{"formula": "hexagonal HfZr5N6", "sg": "P-6m2, hexagonal", "case": "under biaxial strain of +2% in the (10-10) plane", "xc": "r2SCAN meta-GGA", "DOS within ~0.4 eV of E_F [states/eV per atom]": 0.285, "strain-induced change in total energy [meV atom⁻¹]": 16.30, "average in-plane normal stress (+ tensile, − compressive) [GPa]": 10.69}
{"formula": "Sc5N3P2", "sg": "R-3m", "xc": "DFT-LDA", "DOS within ~0.2 eV of E_F [states/eV per atom]": 0.261}
{"formula": "orthorhombic Ir2PtNiSi4", "sg": "Amm2, orthorhombic", "xc": "r2SCAN+rVV10", "DOS within ~0.2 eV of E_F [states/eV per atom]": 0.262}
{"formula": "cubic AlPt3", "sg": "Pm-3m, cubic", "xc": "DFT (PBEsol)", "average volume per atom [A^3/atom]": 15}